Calculated properties

Calculations on the reaction Ru(tmm)(CO)3 → Ru(tmm)(CO)2* + CO (Ru(tmm)(CO)3 = tricarbonyl(trimethylenemethane)ruthenium) at a full inhibitor layer of aniline (bound by aniline → C6H6N* + H*; 1.4 per nm²), less one molecule per cell, on dried amorphous SiO2, with strained, exposed Si and 1.4 free OH per nm² (1.45 nm² cell, gas at 10 Pa) with transition-state theory on rev-vdW-DF2//r2SCAN+rVV10 (remark: not checked against measurements; an unconfirmed saddle; one patch of a glass that a learned potential made; the slab has a lower form; with estimated vibrations) yield a log10 of the net rate per site in s⁻¹, ignoring competing reactions (150 °C) of -15.8, a log10 of the net rate per site in s⁻¹, ignoring competing reactions (250 °C) of -13.0 and a log10 of the net rate per site in s⁻¹, ignoring competing reactions (350 °C) of -11.1.